Simulation summary

the NiTiSi₂ (100) surface (Pmn2₁, orthorhombic) (5.7 Å thick film) was studied in revPBE, where its electronic density of states near the Fermi level (within about 0.2 eV) equals 0.720 states/eV per atom.
Within PBE+D3(BJ), a two-dimensional crystal of SnHfSe₂Te₂ (Pm, monoclinic) (2-layer stack) (remark: doubtful) is found to have an electronic density of states near the Fermi level (within about 0.2 eV) of 0.253 states/eV per atom.
A two-dimensional crystal of TiSSe (P6₃mc, hexagonal) (2-layer stack) was studied in LDA, where its electronic density of states near the Fermi level (within about 0.2 eV) equals 0.274 states/eV per atom.
Within AM05, the rutile molybdenum(IV) oxide (100) surface (P4₂/mnm, tetragonal) (11.7 Å thick film) is found to have an electronic density of states near the Fermi level (within about 0.2 eV) of 0.677 states/eV per atom, a spin polarisation of the electronic states near the Fermi level of -3.71 % and a maximum local spin moment of 0.924 Bohr magnetons.
NbW (Cmmm) was studied in PBE, where its electronic density of states near the Fermi level (within about 0.2 eV) equals 0.567 states/eV per atom and its average electron speed at the Fermi level equals 8.188 10⁵ m/s.
Within LDA, MoPt2-type Ni₂V is found to have an electronic density of states near the Fermi level (within about 0.2 eV) of 0.817 states/eV per atom and an average electron speed at the Fermi level of 3.661 10⁵ m/s.
InAu (P4/mmm, tetragonal) was studied in revPBE+D3(BJ), where its electronic density of states near the Fermi level (within about 0.2 eV) equals 0.273 states/eV per atom and its average electron speed at the Fermi level equals 12.61 10⁵ m/s.
Within r2SCAN, the (112̄0) face of NiAl (nickel monoaluminide) (R3̄m, rhombohedral) (5.5 Å thick film) (remark: doubtful) is found to have an electronic density of states near the Fermi level (within about 0.2 eV) of 0.523 states/eV per atom.
Within PBEsol, the S-phase Al₂CuMg (001) surface (14.2 Å thick film) is found to have an electronic density of states near the Fermi level (within about 0.2 eV) of 0.381 states/eV per atom.
Within PBE, the PdCoNi (112̄0) surface (P3m1, trigonal) (6.6 Å thick film) is found to have an electronic density of states near the Fermi level (within about 0.2 eV) of 1.193 states/eV per atom, a spin polarisation of the electronic states near the Fermi level of -70.07 % and a maximum local spin moment of 2.065 Bohr magnetons.
Within PBEsol, the SnNiAg₂ (100) surface (Pmn2₁, orthorhombic) (6.8 Å thick film) (remark: doubtful) is found to have an electronic density of states near the Fermi level (within about 0.2 eV) of 0.594 states/eV per atom.
Within PBEsol, a two-dimensional crystal of As (arsenic) (Cmce, orthorhombic) (4-layer stack) is found to have an electronic density of states near the Fermi level (within about 0.2 eV) of 0.084 states/eV per atom.